First-principles data

compound, space group, system, functional, remark, result
BiHg2F7, "Cc, No. 9", "element: F, temperature: 800, vacancies: 0", "PET-MAD corrected by r2SCAN, by classical dynamics", -, "base-10 logarithm of the fluorine tracer diffusion coefficient (or its upper limit) in the pristine crystal at 800 K from molecular dynamics using a DFT-corrected interatomic potential -5.14 cm²/s; log σ_ion (or upper bound) for F in the ideal lattice at T = 800 K 0.26 log₁₀ of S/cm; F diffusion activation energy Ea (pristine crystal, MD with a DFT-corrected MLIP) 0.36 eV"
K2PbBe2F8, "R-3m, No. 166", -, "PET-MAD corrected by r2SCAN, by classical dynamics", an upper limit, base-10 logarithm of the fluorine tracer diffusion coefficient (or its upper limit) in the pristine crystal at 800 K from molecular dynamics using a DFT-corrected interatomic potential -8.29 cm²/s; log σ_ion (or upper bound) for F in the ideal lattice at T = 800 K -3.29 log₁₀ of S/cm
CsZrSnF7, "P-1, No. 2", "element: F, temperature: 800, vacancies: 0", "PET-MAD corrected by r2SCAN, by classical dynamics", -, base-10 logarithm of the fluorine tracer diffusion coefficient (or its upper limit) in the pristine crystal at 800 K from molecular dynamics using a DFT-corrected interatomic potential -5.20 cm²/s; log σ_ion (or upper bound) for F in the ideal lattice at T = 800 K -0.24 log₁₀ of S/cm